Within rev-vdW-DF2//r²SCAN+rVV10, MoCl5 adsorbed on a full inhibitor layer of hexafluoroacetylacetone (enol) (bound by Hhfac + NH2* → C5HO2F6* + NH3; 1.7 per nm²) on a-Si₃N₄ with 4.3 NH₂/nm² and 4.3 NH/nm² (in-plane cell area 1.16 nm²) (remark: not checked against measurements; one patch of a glass that a learned potential made; the slab has a lower form) is found to have a molecular adsorption energy, E(surface + molecule) − E(surface) − E(molecule) of -0.49 eV.

Bis(ethylcyclopentadienyl)ruthenium adsorbed on a full inhibitor layer of butyl(dimethylamino)dimethylsilane (bound by SiMe2(nBu)(NMe2) + H* → SiC6H15* + C2H7N; 2.1 per nm²) on a-SiO₂ with a surface OH coverage of 4.1 per nm² (in-plane cell area 1.45 nm²) was studied in rev-vdW-DF2//r²SCAN+rVV10 (remark: not checked against measurements; one patch of a glass that a learned potential made; the slab has a lower form), where its molecular adsorption energy, E(surface + molecule) − E(surface) − E(molecule) equals -0.68 eV.

Isopropoxodimethylaluminium adsorbed on a full inhibitor layer of acetylacetone (enol) (bound by Hacac + OH* → C5H7O2* + H2O; 3.6 per nm²) on amorphous Al2O3 with 7.2 OH per nm² (1.11 nm² cell) was studied in rev-vdW-DF2//r²SCAN+rVV10 (remark: not checked against measurements; one patch of a glass that a learned potential made; the slab has a lower form), where its molecular adsorption energy, E(surface + molecule) − E(surface) − E(molecule) equals -1.43 eV.

(1-ethyl-1,4-cyclohexadiene)(ethylbenzene)ruthenium adsorbed on a full inhibitor layer of aniline (bound by aniline → C6H6N* + ½ H2; 4.5 per nm²) on clean TiN(100) (in-plane cell area 1.78 nm²) was studied in rev-vdW-DF2//r²SCAN+rVV10 (remark: not checked against measurements; its electronic state is in doubt), where its molecular adsorption energy, E(surface + molecule) − E(surface) − E(molecule) equals -0.52 eV.

Methoxo(methyl)bis(methylcyclopentadienyl)hafnium adsorbed on a full inhibitor layer of acetylacetone (enol) (bound by Hacac + OH* → C5H7O2* + H2O; 3.3 per nm²), less one molecule per cell, on a-HfO₂ with a surface OH coverage of 6.7 per nm² (in-plane cell area 1.19 nm²) was studied in rev-vdW-DF2//r²SCAN+rVV10 (remark: not checked against measurements; one patch of a glass that a learned potential made), where its molecular adsorption energy, E(surface + molecule) − E(surface) − E(molecule) equals -0.75 eV.

Within optB88-vdW//r²SCAN+rVV10, tetrakis(ethylmethylamido)hafnium adsorbed on a full inhibitor layer of bis(dimethylamino)dimethylsilane (bound by SiMe2(NMe2)2 → SiC6H17N2* + ½ H2; 1.9 per nm²), less one molecule per cell, on bare Ru(0001) (1.57 nm² cell) (remark: not checked against measurements) is found to have a molecular adsorption energy, E(surface + molecule) − E(surface) − E(molecule) of -1.58 eV.

(cyclopentadienyl)tris(dimethylamido)hafnium adsorbed on a full inhibitor layer of 1,2,4-triazole (bound by triazole → C2H3N3*; 2.7 per nm²), less one molecule per cell, on clean W(110) surface (in-plane cell area 1.48 nm²) was studied in optB88-vdW//r²SCAN+rVV10 (remark: not checked against measurements), where its molecular adsorption energy, E(surface + molecule) − E(surface) − E(molecule) equals -2.08 eV.

MoO2Cl2 adsorbed on a full inhibitor layer of 3-hexyne (bound by hexyne + H* → C6H11*; 2.7 per nm²) on amorphous MoO3 with 4.1 OH per nm² (a model of molybdenum's native oxide) (1.46 nm² cell) was studied in optB88-vdW//r²SCAN+rVV10 (remark: not checked against measurements; one patch of a glass that a learned potential made), where its molecular adsorption energy, E(surface + molecule) − E(surface) − E(molecule) equals -0.78 eV.

Within rev-vdW-DF2//r²SCAN+rVV10, acetylacetone (enol) adsorbed on Cu₂O(100) surface bearing 5.6 bridging OH groups per nm², representing the native oxide of copper (in-plane cell area 1.43 nm²) (remark: not checked against measurements) is found to have a molecular adsorption energy, E(surface + molecule) − E(surface) − E(molecule) of -0.75 eV.

Within ωB97M-V//r²SCAN+rVV10, (cyclopentadienyl)trimethoxohafnium adsorbed on a-Ta₂O₅ with a surface OH coverage of 4.7 per nm² (in-plane cell area 1.27 nm²) (remark: not checked against measurements; includes a rearrangement of the surface; one patch of a glass that a learned potential made; the slab has a lower form) is found to have a molecular adsorption energy, E(surface + molecule) − E(surface) − E(molecule) of -2.50 eV.

Within RPBE//r²SCAN+rVV10, H2O adsorbed on a full inhibitor layer of 2,2,6,6-tetramethyl-3,5-heptanedione (enol) (bound by Hthd → C11H19O2* + ½ H2; 1.3 per nm²) on bare Cu(111) (1.48 nm² cell) (remark: r2SCAN+rVV10 missed its lab check on layers' densities and losses; includes a rearrangement of the surface) is found to have a molecular adsorption energy, E(surface + molecule) − E(surface) − E(molecule) of -0.30 eV.

Within rev-vdW-DF2//r²SCAN+rVV10, bis(ethylcyclopentadienyl)ruthenium adsorbed on a full inhibitor layer of (dimethylamino)trimethylsilane (bound by SiMe3(NMe2) + H* → SiC3H9* + C2H7N; 2.7 per nm²) on amorphous WO3 with 4.1 OH per nm² (a model of tungsten's native oxide) (1.46 nm² cell) (remark: not checked against measurements; one patch of a glass that a learned potential made) is found to have a molecular adsorption energy, E(surface + molecule) − E(surface) − E(molecule) of -0.61 eV.

MoO2Cl2 adsorbed on a full inhibitor layer of aniline (bound by aniline → C6H6N* + H*; 4.5 per nm²) on clean C54-TiSi₂(001) (in-plane cell area 1.57 nm²) was studied in optB88-vdW//r²SCAN+rVV10 (remark: not checked against measurements; it binds more strongly between the inhibitors; the slab has a lower form), where its molecular adsorption energy, E(surface + molecule) − E(surface) − E(molecule) equals -0.46 eV.

HfCl4 adsorbed on a full inhibitor layer of pyridine (bound by pyridine → C5H4N* + ½ H2; 4.6 per nm²) on clean Mo(110) surface (in-plane cell area 1.54 nm²) was studied in optB88-vdW//r²SCAN+rVV10 (remark: not checked against measurements), where its molecular adsorption energy, E(surface + molecule) − E(surface) − E(molecule) equals -0.48 eV.